## monoclinic Hf2ON2 (P21/c, no. 14)
DFT (r2SCAN) results
nearest neighbours (Hf–N): 2.04 Å
nearest neighbours (Hf–O): 2.09 Å

## orthorhombic YbOsB2 (Pnma, no. 62)
DFT (r2SCAN) results
nearest neighbours (B–B): 1.81 Å
nearest neighbours (Os–B): 2.23 Å
nearest neighbours (Yb–B): 2.58 Å

## orthorhombic Ca3Cu2Ga3 (Cmcm, no. 63)
DFT (r2SCAN) results
nearest neighbours (Cu–Ga): 2.50 Å
nearest neighbours (Ca–Ga): 3.01 Å
nearest neighbours (Ca–Cu): 3.04 Å

## tetragonal CaBiFe2O6 (I4mm, no. 107)
r2SCAN+U results
nearest neighbours (Fe–O): 1.82 Å
nearest neighbours (Bi–O): 2.29 Å
nearest neighbours (Ca–O): 2.50 Å

## cubic HoCu4Ag (F-43m, no. 216)
DFT (r2SCAN) results
nearest neighbours (Cu–Cu): 2.47 Å
nearest neighbours (Cu–Ag): 2.92 Å
nearest neighbours (Ho–Cu): 2.93 Å

## Rb2MnSc2Se6 (C2/m)
r2SCAN+rVV10 results
nearest neighbours (Mn–Se): 2.53 Å
nearest neighbours (Sc–Se): 2.70 Å
nearest neighbours (Rb–Se): 3.36 Å

## orthorhombic BaSr6Mg6 (Immm, no. 71)
DFT (r2SCAN) results
nearest neighbours (Mg–Mg): 3.46 Å
nearest neighbours (Sr–Mg): 3.62 Å
nearest neighbours (Ba–Sr): 4.10 Å

## rhombohedral K3BiPu3S8 (R-3m, no. 166)
r2SCAN+rVV10 results
nearest neighbours (Pu–S): 2.76 Å
nearest neighbours (Bi–S): 2.81 Å
nearest neighbours (K–S): 3.18 Å

## cubic ScZrMo4 (F-43m, no. 216)
DFT (r2SCAN) results
nearest neighbours (Mo–Mo): 2.68 Å
nearest neighbours (Sc–Mo): 3.14 Å
nearest neighbours (Zr–Mo): 3.14 Å

## tetragonal Pt6SnSb (P4/mmm, no. 123)
DFT (r2SCAN) results
nearest neighbours (Pt–Pt): 2.85 Å
nearest neighbours (Pt–Sn): 2.85 Å
nearest neighbours (Pt–Sb): 2.86 Å

## Sc2HfIr5B2 (P4/mbm)
DFT (r2SCAN) results
nearest neighbours (Ir–B): 2.22 Å
nearest neighbours (Hf–Ir): 2.72 Å
nearest neighbours (Sc–B): 2.74 Å

## monoclinic Ag3AlS3 (P21/c, no. 14)
DFT (r2SCAN) results
nearest neighbours (Al–S): 2.21 Å
nearest neighbours (Ag–S): 2.50 Å

## tetragonal Mg3CrRh4 (P4/mmm, no. 123)
DFT (r2SCAN) results
nearest neighbours (Cr–Rh): 2.60 Å
nearest neighbours (Mg–Rh): 2.65 Å

## Ba4BiAsCl2 (P2/m)
r2SCAN+rVV10 results
nearest neighbours (Ba–As): 3.26 Å
nearest neighbours (Ba–Cl): 3.34 Å
nearest neighbours (Ba–Bi): 3.38 Å

## trigonal AlTiTaO6 (P-31c, no. 163)
DFT (r2SCAN) results
nearest neighbours (Al–O): 1.90 Å
nearest neighbours (Ti–O): 1.95 Å
nearest neighbours (Ta–O): 2.00 Å

## monoclinic Ag6Zn2In (C2/c, no. 15)
DFT (r2SCAN) results
nearest neighbours (Ag–Zn): 2.71 Å
nearest neighbours (Ag–In): 2.88 Å

## orthorhombic Ti3NiRh2GaAl2 (Amm2, no. 38)
DFT (r2SCAN) results
nearest neighbours (Ni–Al): 2.41 Å
nearest neighbours (Ni–Ga): 2.42 Å
nearest neighbours (Rh–Al): 2.62 Å
nearest neighbours (Ti–Rh): 2.64 Å

## monoclinic La4CoIn (C2/m, no. 12)
DFT (r2SCAN) results
nearest neighbours (Co–Co): 2.47 Å
nearest neighbours (La–Co): 2.56 Å
nearest neighbours (La–In): 3.51 Å

## orthorhombic BaSr3Cu2Co2O12 (Cmm2, no. 35)
r2SCAN+U results
nearest neighbours (Co–O): 1.81 Å
nearest neighbours (Cu–O): 1.90 Å
nearest neighbours (Sr–O): 2.64 Å
nearest neighbours (Ba–O): 2.71 Å

## monoclinic YZnGa3 (C2, no. 5)
DFT (r2SCAN) results
nearest neighbours (Ga–Ga): 2.42 Å
nearest neighbours (Zn–Ga): 2.51 Å
nearest neighbours (Y–Ga): 3.09 Å

## CaMn2PuO6 (R3)
r2SCAN+U results
nearest neighbours (Mn–O): 1.95 Å
nearest neighbours (Pu–O): 2.25 Å
nearest neighbours (Ca–O): 2.33 Å

## cubic NpNi (Fd-3m, no. 227)
DFT (r2SCAN) results
nearest neighbours (Ni–Ni): 2.69 Å
nearest neighbours (Np–Np): 2.69 Å

## triclinic Ni2Zn13 (P-1, no. 2)
DFT (r2SCAN) results
nearest neighbours (Zn–Zn): 2.48 Å
nearest neighbours (Ni–Zn): 2.52 Å

## tetragonal La4CuIn3 (P4/mmm, no. 123)
DFT (r2SCAN) results
nearest neighbours (La–Cu): 3.16 Å
nearest neighbours (La–In): 3.43 Å

## monoclinic Cs2RbKV2O7 (C2/m, no. 12)
DFT (r2SCAN) results
nearest neighbours (V–O): 1.68 Å
nearest neighbours (K–O): 2.68 Å
nearest neighbours (Rb–O): 2.99 Å
nearest neighbours (Cs–O): 3.02 Å

## C10H6AgNO2 (P-1)
r2SCAN+rVV10 results
nearest neighbours (C–H): 1.08 Å
nearest neighbours (C–O): 1.25 Å
nearest neighbours (C–N): 1.31 Å
nearest neighbours (C–C): 1.37 Å
nearest neighbours (Ag–O): 2.18 Å

## monoclinic Tl2Cr2TiSe6 (C2/m, no. 12)
r2SCAN+rVV10 results
nearest neighbours (Cr–Se): 2.54 Å
nearest neighbours (Ti–Se): 2.56 Å
nearest neighbours (Tl–Se): 3.22 Å

## monoclinic Co3Si4 (C2/m, no. 12)
DFT (r2SCAN) results
nearest neighbours (Co–Si): 2.27 Å

## Y6Pt2Zn (Immm)
DFT (r2SCAN) results
nearest neighbours (Y–Pt): 2.76 Å
nearest neighbours (Y–Zn): 3.08 Å

## monoclinic Ca4Mg4O(PO4)4F3 (C2, no. 5)
DFT (r2SCAN) results
nearest neighbours (P–O): 1.54 Å
nearest neighbours (Mg–F): 1.88 Å
nearest neighbours (Mg–O): 1.92 Å
nearest neighbours (Ca–F): 2.22 Å
nearest neighbours (Ca–O): 2.23 Å

## orthorhombic SrCaCuSi3 (Fmmm, no. 69)
DFT (r2SCAN) results
nearest neighbours (Cu–Si): 2.28 Å
nearest neighbours (Ca–Si): 3.23 Å
nearest neighbours (Sr–Si): 3.26 Å

## triclinic WPd7Pt4 (P-1, no. 2)
DFT (r2SCAN) results
nearest neighbours (W–Pt): 2.68 Å
nearest neighbours (Pd–Pt): 2.71 Å
nearest neighbours (Pt–Pt): 2.71 Å
nearest neighbours (Pd–Pd): 2.73 Å